DFT results

We ran RPBE//rev-vdW-DF2 on CH$_3$CH$_2$I* → CH$_2$CH$_2$I* + H* on acac-precovered Ir(111) (3.1 acac/nm²) (1.61 nm² cell, acac: acetylacetonate) (remark: not checked against measurements; the layer rearranges into a higher form than its reference, and a lower one may exist; an adsorbed state may be short-lived; the layer rearranges into a lower form than its reference; the layer has a lower arrangement that the search missed; the search may have missed a lower arrangement of the layer) and found that its reaction energy (each species adsorbed separately) is 1.37 eV.